When the reaction O-H* + Ru(EtCp)2 → O-Ru(EtCp)* + EtCpH (Ru(EtCp)2 = bis(ethylcyclopentadienyl)ruthenium) on OH-terminated amorphous Al2O3 (7.2 OH nm⁻²) (1.11 nm² periodic slab model) is calculated with rev-vdW-DF2//r2SCAN+rVV10 (remark: r2SCAN+rVV10 missed its lab check on barriers; one patch of a glass that a learned potential made; the slab has a lower form), the transition-state energy relative to the separated reactants is 0.94 eV.
When the reaction Si-O + HCl → Si-Cl + H-O of one molecule with one Si-O bond in SiO2 glass with six Si atoms per OH group (represented by Si36O75H6) (one typical bond, r = 1.6 Å, θ(Si–O–Si) = 150°, nearest neighbors of attacked Si: 4 O, of leaving O: 2 Si) is calculated with r2SCAN on r2SCAN+rVV10 geometries (remark: barely checked against measurements; the glass is a bond-switching model; probably about 0.2 eV too low, to judge by coupled cluster on molecules), the transition-state energy relative to the gas-phase molecule and pristine glass is 1.94 eV and the E_act with respect to the molecule's most favorable state next to the bond is 2.13 eV.
We ran rev-vdW-DF2//r2SCAN+rVV10 on the reaction MoO2Cl2 → MoO2Cl* + Cl* at a full inhibitor layer of butanethiol (bound by BuSH + OH* → C4H9S* + H2O; 5.2 per nm²) on amorphous InGaZnO4 with 6.9 OH per nm² (1.16 nm² cell) (remark: not checked against measurements; an unconfirmed saddle; one patch of a glass that a learned potential made; the slab has a lower form) and found that its transition-state energy relative to the separated reactants is 0.44 eV and its activation energy Ea referenced to the adsorbed state is 0.80 eV.
We ran optB88-vdW//r2SCAN+rVV10 on the reaction SiMe3(NMe2) → C5H14NSi* + H* (by C-H scission; SiMe3(NMe2) = (dimethylamino)trimethylsilane) on bare WC(0001), ending in W (0.88 nm² periodic slab model) (remark: r2SCAN+rVV10 missed its lab check on barriers) and found that its transition-state energy relative to the separated reactants is -0.79 eV.
We ran optB88-vdW//r2SCAN+rVV10 on the reaction [C4H10O2Si]H* + HfCp(NMe2)3 → [C4H10O2Si]Hf(C5H5)(NMe2)2* + HNMe2 (HfCp(NMe2)3 = (cyclopentadienyl)tris(dimethylamido)hafnium) at a full inhibitor layer of butyltrihydroxysilane (bound by Si(nBu)(OH)3 + H* → SiC4H11O2* + H2O; 2.8 per nm²) on OH-terminated amorphous SiO2 (4.1 OH nm⁻²) (1.45 nm² periodic slab model) (remark: not checked against measurements; from a constrained structure, not a true saddle; one patch of a glass that a learned potential made; the slab has a lower form; the true top may be higher) and found that its transition-state energy relative to the separated reactants is -0.75 eV and its activation energy Ea referenced to the adsorbed state is 0.58 eV.
When the reaction [C4H9O3P]H* + Ru(EtCp)2 → [C4H9O3P]Ru(EtCp)* + EtCpH (Ru(EtCp)2 = bis(ethylcyclopentadienyl)ruthenium) at a full inhibitor layer of butylphosphonic acid (bound by BuPO3H2 → PC4H10O3* + ½ H2; 5.4 per nm²) on bare (111) face of copper (1.48 nm² periodic slab model) is calculated with r2SCAN+rVV10 (remark: not checked against measurements; from a constrained structure, not a true saddle), the transition-state energy relative to the separated reactants is 6.51 eV and the activation energy Ea referenced to the adsorbed state is 7.11 eV.
When the reaction O-H* + HfCpCl3 → O-HfCl3* + CpH (HfCpCl3 = trichloro(cyclopentadienyl)hafnium) at a full inhibitor layer of (dimethylamino)trimethylsilane (bound by SiMe3(NMe2) + H* → SiC3H9* + C2H7N; 2.5 per nm²) on OH-terminated amorphous HfO2 (6.7 OH nm⁻²) (1.19 nm² periodic slab model) is calculated with HSE06-D3(BJ)//r2SCAN+rVV10 (remark: not checked against measurements; one patch of a glass that a learned potential made), the transition-state energy relative to the separated reactants is 0.91 eV, the activation energy Ea referenced to the adsorbed state is 1.84 eV, the ΔETS, inhibited minus uninhibited surface, each at its best site is 2.21 eV, the energy of the adsorbed products relative to the separated reactants is -0.38 eV and the energy of the separated products relative to the separated reactants is -0.40 eV.
We ran optB88-vdW//r2SCAN+rVV10 on the reaction HfCl4 → HfCl3* + Cl* at a full inhibitor layer of acetylacetone (enol) (bound by Hacac → C5H7O2* + ½ H2; 2.5 per nm²) on bare (0001) face of ruthenium (1.57 nm² periodic slab model) (remark: not checked against measurements; the inhibitors move aside, over an unknown barrier) and found that its transition-state energy relative to the separated reactants is -0.83 eV, its activation energy Ea referenced to the adsorbed state is 0.43 eV, its ΔETS, inhibited minus uninhibited surface, each at its best site is 1.42 eV and its energy of the adsorbed products relative to the separated reactants is -1.19 eV.
We ran optB88-vdW//r2SCAN+rVV10 on the reaction Ru(tmm)(CO)3 → Ru(tmm)(CO)2* + CO (Ru(tmm)(CO)3 = tricarbonyl(trimethylenemethane)ruthenium) at a full inhibitor layer of (dimethylamino)trimethylsilane (bound by SiMe3(NMe2) + H* → SiC3H9* + C2H7N; 2.5 per nm²), less one molecule per cell, on disordered RuO2 layer on Ru(0001), with 3.8 OH per nm² (a model of ruthenium's native oxide) (1.57 nm² cell) (remark: not checked against measurements; from a constrained structure, not a true saddle; its electronic state is in doubt; one patch of a glass that a learned potential made; the true top may be higher) and found that its transition-state energy relative to the separated reactants is 0.36 eV, its activation energy Ea referenced to the adsorbed state is 1.00 eV and its ΔETS, inhibited minus uninhibited surface, each at its best site is 0.07 eV.
We ran HSE06-D3(BJ)//r2SCAN+rVV10 on the reaction N-H* + Hf(NMe2)4 → N-Hf(NMe2)3* + HNMe2 (Hf(NMe2)4 = tetrakis(dimethylamido)hafnium) at a full inhibitor layer of pivalic acid (bound by tBuCOOH + NH2* → C5H9O2* + NH3; 3.4 per nm²), less one molecule per cell, on amorphous Si3N4 with 4.3 NH2 and 4.3 NH per nm² (1.16 nm² cell) (remark: not checked against measurements; its edge-sharing tetrahedra may be unusually reactive; one patch of a glass that a learned potential made; the slab has a lower form) and found that its transition-state energy relative to the separated reactants is 1.84 eV, its activation energy Ea referenced to the adsorbed state is 2.67 eV, its ΔETS, inhibited minus uninhibited surface, each at its best site is 2.77 eV, its energy of the adsorbed products relative to the separated reactants is 1.38 eV and its energy of the separated products relative to the separated reactants is 0.91 eV.
We ran rev-vdW-DF2//r2SCAN+rVV10 on the reaction Ru(EtCp)2 → C14H17Ru* + H* (by C-H scission; Ru(EtCp)2 = bis(ethylcyclopentadienyl)ruthenium) at a full inhibitor layer of aniline (bound by aniline → C6H6N* + ½ H2; 2.0 per nm²) on bare (0001) face of cobalt (1.47 nm² periodic slab model) (remark: not checked against measurements; the inhibitors move aside, over an unknown barrier) and found that its transition-state energy relative to the separated reactants is 0.13 eV, its activation energy Ea referenced to the adsorbed state is 1.13 eV, its ΔETS, inhibited minus uninhibited surface, each at its best site is 0.51 eV and its energy of the adsorbed products relative to the separated reactants is -0.69 eV.
When the reaction Si-C + HF → Si-F + H-C of one molecule with one Si-C bond in organosilicate glass (SiCOH) with 25% of the bridging O atoms replaced by CH2 (Si32C16O48H32 supercell) (scissile bond of 1.86 Å chosen to give a low-energy transition structure, attacked Si center bearing 2 O and 2 C, departing C bearing 2 H and 2 Si, angled 105°, 106° and 126° from that bond) is calculated with r2SCAN+rVV10 (remark: barely checked against measurements; the glass is a bond-switching model; probably about 0.2 eV too low, to judge by coupled cluster on molecules), the transition-state energy relative to the gas-phase molecule and pristine glass is 1.13 eV and the E_act with respect to the molecule's most favorable state next to the bond is 1.59 eV.
When the reaction [C4H9S]* + Ru(EtCp)2 → EtCp* + [C4H9S]Ru(EtCp) (Ru(EtCp)2 = bis(ethylcyclopentadienyl)ruthenium) at a full inhibitor layer of butanethiol (bound by BuSH + OH* → C4H9S* + H2O; 3.1 per nm²) on amorphous Ta2O5 with 4.7 OH per nm² (1.27 nm² cell) is calculated with optB88-vdW//r2SCAN+rVV10 (remark: not checked against measurements; from a constrained structure, not a true saddle; one patch of a glass that a learned potential made; the slab has a lower form), the transition-state energy relative to the separated reactants is 1.85 eV and the activation energy Ea referenced to the adsorbed state is 2.92 eV.
When the reaction Mg-O + H2O → Mg-OH + H-O of one molecule with one Mg-O bond in MgAl2O4 with an amorphous structure (mean of representative bonds, n = 3) is calculated with r2SCAN on r2SCAN+rVV10 geometries (remark: barely checked against measurements; a learned potential made the glass; probably about 0.2 eV too low, to judge by coupled cluster on molecules; the search is unsure in glasses with a metal; at some sites the attacked bond doesn't fully break), the transition-state energy relative to the gas-phase molecule and pristine glass is 1.26 eV.
When the reaction [CH2O]* + Mo(NtBu)2(NMe2)2 → NMe2* + [CH2O]Mo(NtBu)2(NMe2)* (Mo(NtBu)2(NMe2)2 = bis(tert-butylimido)bis(dimethylamido)molybdenum) at a full inhibitor layer of trimethoxy(propyl)silane (bound by Si(nPr)(OMe)3 → SiC5H13O2* + CH2O* + ½ H2; 2.0 per nm²) on bare (110) face of tungsten (1.48 nm² periodic slab model) is calculated with rev-vdW-DF2//r2SCAN+rVV10 (remark: not checked against measurements; an unconfirmed saddle), the transition-state energy relative to the separated reactants is 2.00 eV and the activation energy Ea referenced to the adsorbed state is 2.76 eV.
When the reaction [C5H6N]* + Ru(tmm)(CO)3 → [C5H6N]Ru(tmm)(CO)2* + CO (Ru(tmm)(CO)3 = tricarbonyl(trimethylenemethane)ruthenium) at a full inhibitor layer of pyridine (bound by pyridine + H* → C5H6N*; 1.4 per nm²) on OH-terminated amorphous TiO2 (4.1 OH nm⁻²) (1.46 nm² periodic slab model) is calculated with HSE06-D3(BJ)//r2SCAN+rVV10 (remark: not checked against measurements; from a constrained structure, not a true saddle; one patch of a glass that a learned potential made; the reference layer relaxed to a lower form), the transition-state energy relative to the separated reactants is 1.86 eV and the activation energy Ea referenced to the adsorbed state is 2.70 eV.
We ran PBE0-D3(BJ) on r2SCAN+rVV10 geometries on the reaction Si-Si + NH3 → Si-NH2 + H-Si of one molecule with one Si-Si bond in hydrogenated amorphous silicon carbide (SiC:H) with 42% H (modelled as Si40C44H60) (lowest found in a search over such bonds) (remark: barely checked against measurements; the glass is a bond-switching model; probably about 0.2 eV too low, to judge by coupled cluster on molecules) and found that its transition-state energy relative to the gas-phase molecule and pristine glass is 1.47 eV.
When the reaction [C4H10N]* + MoCl5 → Cl* + [C4H10N]MoCl4 at a full inhibitor layer of butylamine (bound by BuNH2 → C4H10N* + ½ H2; 5.6 per nm²) on bare TiN(100) (1.78 nm² cell) is calculated with optB88-vdW//r2SCAN+rVV10 (remark: not checked against measurements; from a constrained structure, not a true saddle; the top may be a constrained point on the way into the layer), the transition-state energy relative to the separated reactants is -0.62 eV.
We ran optB88-vdW//r2SCAN+rVV10 on the reaction Ru(EtCp)2 → Ru(EtCp)* + EtCp* (Ru(EtCp)2 = bis(ethylcyclopentadienyl)ruthenium) at a full inhibitor layer of aniline (bound by aniline → C6H6N* + ½ H2; 2.6 per nm²) on bare (110) face of molybdenum (1.54 nm² periodic slab model) (remark: not checked against measurements; from a constrained structure, not a true saddle; its electronic state is in doubt) and found that its transition-state energy relative to the separated reactants is 5.76 eV, its activation energy Ea referenced to the adsorbed state is 6.65 eV and its ΔETS, inhibited minus uninhibited surface, each at its best site is 7.93 eV.
When the reaction [C6H6N]* + HfCl4 → Cl* + [C6H6N]HfCl3 at a full inhibitor layer of aniline (bound by aniline → C6H6N* + ½ H2; 4.3 per nm²), less one molecule per cell, on bare NiAl(110) (0.92 nm² cell) is calculated with optB88-vdW//r2SCAN+rVV10 (remark: not checked against measurements; from a constrained structure, not a true saddle), the transition-state energy relative to the separated reactants is -0.33 eV and the activation energy Ea referenced to the adsorbed state is 0.44 eV.
We ran rev-vdW-DF2 on r2SCAN+rVV10 geometries on the reaction Si-O + NH3 → Si-NH2 + H-O of one molecule with one Si-O bond in Si2N2O with an amorphous structure (one typical bond, r = 1.61 Å, θ(Si–O–Si) = 122°, nearest neighbors of attacked Si: 3 O and 1 N, of leaving O: 2 Si) (remark: barely checked against measurements; a learned potential made the glass; probably about 0.2 eV too low, to judge by coupled cluster on molecules; the attacked bond doesn't fully break) and found that its transition-state energy relative to the gas-phase molecule and pristine glass is 2.88 eV.